* one germanium atom adsorbed on a 1T-phase SnS₂ monolayer: transition-state theory on rev-vdW-DF2 with r2SCAN+rVV10's prefactor (remark: the same calculation in r2SCAN+rVV10 missed its lab check on barriers) hopping rate per path in the easiest direction at 25 °C 4e+06 s⁻¹, hopping rate per path in the easiest direction at 100 °C 6.4e+07 s⁻¹, hopping rate per path in the easiest direction at 250 °C 1.5e+09 s⁻¹, hopping rate per path in the easiest direction at 400 °C 8.5e+09 s⁻¹
* chromium adatom on aluminum (100): transition-state theory on RPBE with r2SCAN+rVV10's prefactor (remark: the same calculation in r2SCAN+rVV10 missed its lab check on barriers) hopping rate per path in the easiest direction at 25 °C 30 s⁻¹, hopping rate per path in the easiest direction at 100 °C 5300 s⁻¹, hopping rate per path in the easiest direction at 250 °C 1.9e+06 s⁻¹, hopping rate per path in the easiest direction at 400 °C 5e+07 s⁻¹
* sulfur adatom on palladium (100): transition-state theory on RPBE with PBEsol's prefactor (remark: the same calculation in r2SCAN+rVV10 missed its lab check on barriers; the program warned about an electronic state; the slab's magnetism may be an artefact) hopping rate per path in the easiest direction at 25 °C 2e-07 s⁻¹, hopping rate per path in the easiest direction at 100 °C 0.0016 s⁻¹, hopping rate per path in the easiest direction at 250 °C 47 s⁻¹, hopping rate per path in the easiest direction at 400 °C 14000 s⁻¹
* osmium adatom on gold (100): transition-state theory on r2SCAN+rVV10 (remark: this method missed its lab check on barriers; the adatom is metastable, as it's lower once it enters or rearranges the surface) hopping rate per path in the easiest direction at 25 °C 1.9e-12 s⁻¹, hopping rate per path in the easiest direction at 100 °C 1.5e-07 s⁻¹, hopping rate per path in the easiest direction at 250 °C 0.054 s⁻¹, hopping rate per path in the easiest direction at 400 °C 66 s⁻¹
* a single Sb adatom on bare tetragonal W2N(001), of the β-Mo2N type: transition-state theory on RPBE with rev-vdW-DF2's prefactor (remark: the same calculation in r2SCAN+rVV10 missed its lab check on barriers; the surface is metastable, as it has a lower form) hopping rate per path in the easiest direction at 25 °C 2.3e-16 s⁻¹, hopping rate per path in the easiest direction at 100 °C 1.1e-10 s⁻¹, hopping rate per path in the easiest direction at 250 °C 0.00033 s⁻¹, hopping rate per path in the easiest direction at 400 °C 1.3 s⁻¹
* individual Ga adatom on the TiN(111) slab whose next-layer N sites are saturated with adsorbed NH: transition-state theory on r2SCAN+rVV10 (remark: this method missed its lab check on barriers; an idealized termination; the prefactor is assumed, and may be tenfold off) hopping rate per path in the easiest direction at 25 °C 1.7e+06 s⁻¹, hopping rate per path in the easiest direction at 100 °C 4.5e+07 s⁻¹, hopping rate per path in the easiest direction at 250 °C 2e+09 s⁻¹, hopping rate per path in the easiest direction at 400 °C 1.7e+10 s⁻¹
* single antimony adatom on the clean (100) surface of silicon with a p(2×2) buckled-dimer reconstruction: transition-state theory on r2SCAN+rVV10 (remark: this method missed its lab check on barriers; the adatom is metastable, as it's lower once it enters or rearranges the surface; may depend on the cell and k-mesh) hopping rate per path in the easiest direction at 25 °C 43000 s⁻¹, hopping rate per path in the easiest direction at 100 °C 1.5e+06 s⁻¹, hopping rate per path in the easiest direction at 250 °C 8.1e+07 s⁻¹, hopping rate per path in the easiest direction at 400 °C 7.5e+08 s⁻¹
* a single Y adatom on Fe(100): transition-state theory on r2SCAN+rVV10 with RPBE's prefactor (remark: this method missed its lab check on barriers; only a scale, as the barrier is under 3 kT) hopping rate per path in the easiest direction at 400 °C 1.2e+11 s⁻¹